compound & functional & remark & migration barrier of the pair of substitutional Mg and a vacancy on Rh sites (along [1-10]) [eV] & migration barrier of the pair of substitutional Mg and a vacancy on Rh sites (along [11-1]) [eV] & migration barrier of the Mg interstitial or interstitialcy (along [1-10]) [eV] & migration barrier of the Mg interstitial or interstitialcy (along [11-1]) [eV] \\
\hline
diffusion of magnesium along the Σ3 (112)[1$\bar{1}$0] symmetrical tilt grain boundary in face-centered cubic rhodium & RPBE & the same calculation in r2SCAN missed its lab check & 1.30 & 1.40 & 0.62 & 0.62 \\